Crystal & Space group & Functional & Result \\
\hline
NaGd2RuO6 & P21/c & r2SCAN meta-GGA & field gradient Vzz (Na) 0.51 ×10²¹ V/m²; field gradient's asymmetry (Na) 0.70; quadrupole coupling size (Na) 1.28 MHz; highest NQR line (Na) 0.690 MHz; field gradient Vzz (Gd) -18.1 ×10²¹ V/m²; field gradient's asymmetry (Gd) 0.77 \\
tetragonal TaPd$_{2}$Pt$_{5}$ & I4/mmm & r2SCAN meta-GGA & reflectance (450 nm) 59 %; reflectance (550 nm) 61 %; reflectance (633 nm) 65 %; reflectance (650 nm) 67 % \\
cubic LaBe$_{13}$ & Fm-3c & r2SCAN meta-GGA & states at the Fermi level per eV per atom of its element (La 5d) 0.63; states at the Fermi level per eV per atom of its element (La 4f) 0.044 \\
rhombohedral Sr$_{2}$NiZn & R3m & r2SCAN+rVV10 & mean Bader basin volume (Sr) 34.7 Å³; mean Bader basin volume (Ni) 28.1 Å³; mean Bader basin volume (Zn) 25.4 Å³ \\
cubic Y$_{12}$MgCu$_{6}$ & Im-3 & r2SCAN meta-GGA & permittivity at 633 nm (ε1) -4.3; permittivity at 633 nm (ε2) 16 \\
Y3Pd8Au & R3m & r2SCAN meta-GGA & interband ε2 (3 eV) 12; interband ε2 (5 eV) 7.3 \\
rhombohedral MgNiGa$_{6}$ & R-3m & r2SCAN meta-GGA & nearest neighbours (Ni–Ga) 2.32 Å; nearest neighbours (Mg–Ga) 2.82 Å \\
hexagonal YbCuSi & P6$_{3}$/mmc & r2SCAN meta-GGA & electrons per atom (filled shells, Si 3p) 3.2; band centre from the Fermi level (filled shells, Si 3p) -2.30 eV \\